At the r²SCAN+rVV10 level, AuLi2P in C2/c shows a density of 5.66 g/cm³, an energy above competing phases of -32 meV/atom and a cohesive energy of 3.27 eV/atom. According to r²SCAN, Al2Mn3Th in Cmmm has a density of 6.92 g/cm³, an energy above competing phases of -16 meV/atom, a cohesive energy of 4.10 eV/atom and a states at Fermi level of 0.76 per eV per atom. At the r²SCAN+rVV10 level, CdGeHgSe4 in I-4 shows a density of 6.30 g/cm³ and an energy above competing phases of 0 meV/atom. According to r²SCAN+rVV10, VO2F in P21/m has a density of 3.60 g/cm³ and a cohesive energy of 5.54 eV/atom. At the r²SCAN level, Bi2PdZr6 in P-62m shows a density of 8.69 g/cm³, an energy above competing phases of -30 meV/atom, a cohesive energy of 5.23 eV/atom and a states at Fermi level of 0.65 per eV per atom. According to optB88-vdW, Na4HgBi2 in R-3m has a density of 4.74 g/cm³ and a states at Fermi level of 0.01 per eV per atom. According to GGA-PBEsol, AlC6SiSr2 in P-6m2 has a density of 3.33 g/cm³ and a states at Fermi level of 0.25 per eV per atom. At the r²SCAN+rVV10 level, LaAsS in Pnma shows a density of 5.73 g/cm³, an energy above competing phases of -101 meV/atom, a cohesive energy of 5.38 eV/atom and a states at Fermi level of 0.00 per eV per atom. At the r²SCAN level, F6LuRb3 in C2/c shows a density of 4.66 g/cm³, an energy above competing phases of -5 meV/atom and a cohesive energy of 4.73 eV/atom. According to r²SCAN+rVV10, AsPSiZn in I2_12_12_1 has a density of 4.15 g/cm³, an energy above competing phases of 8 meV/atom and a cohesive energy of 3.60 eV/atom. According to r²SCAN+rVV10, NaHSe in R-3m has a density of 3.03 g/cm³ and a cohesive energy of 2.76 eV/atom. According to r²SCAN, AuCdNb6 in Pm-3 has a density of 9.95 g/cm³, an energy above competing phases of 92 meV/atom, a cohesive energy of 5.37 eV/atom and a states at Fermi level of 1.36 per eV per atom. According to r²SCAN+rVV10, Ba3Zr2S7 in I4/mmm has a density of 4.26 g/cm³, an energy above competing phases of 7 meV/atom and a cohesive energy of 5.55 eV/atom. At the r²SCAN+rVV10 level, Br2InNa in Cmcm shows a density of 4.27 g/cm³, an energy above competing phases of 27 meV/atom and a cohesive energy of 2.93 eV/atom. At the r²SCAN level, Na2CaGeO4 in P213 shows a density of 3.31 g/cm³, an energy above competing phases of 111 meV/atom and a cohesive energy of 4.60 eV/atom. At the GGA-PBE level, LaSrTl2 in Fm-3m shows a density of 7.97 g/cm³, an energy above competing phases of 24 meV/atom, a cohesive energy of 2.87 eV/atom and a states at Fermi level of 0.93 per eV per atom.